Simulation summary

Calculations on the Co-Cu compound CoCu₇ [Fm3̄m, no. 225] with hybrid DFT (HSE06) (remark: not the ground state; doubtful) yield a bulk modulus of 127 GPa.
Calculations on V4MoAl [P4/mmm] with DFT-PBEsol yield a bulk modulus of 189 GPa.
With DFT-PBEsol, we obtain for Ta₂NbWS₆ (tantalum niobium tungsten sulfide) [R3, no. 146] a bulk modulus of 155 GPa.
With PET-OMat-S (machine-learned potential), we obtain for the Nb-Co-Rh compound Nb₂CoRh₅ [I4/mmm, no. 139] a bulk modulus of 227 GPa.
With DFT-PBEsol, we obtain for Mo₂TiC₃ (molybdenum titanium carbide) [I4/mmm, no. 139] a bulk modulus of 326 GPa.
Calculations on Bi₃GaO (bismuth gallium oxide) [Pm3̄m, no. 221] with MACE-MPA-0 (machine-learned potential) (remark: doubtful: the cell is unstable against strain in DFT) yield a bulk modulus of 73 GPa.
Calculations on the Ti-Mn-Rh-Sn compound TiMnRhSn [F4̄3m, no. 216] with hybrid DFT (HSE06) yield a bulk modulus of 202 GPa.
With DFT-PBEsol, we obtain for the Ti-Ru-Ir-Sn compound TiRuIrSn [I4̄m2, no. 119] a bulk modulus of 231 GPa.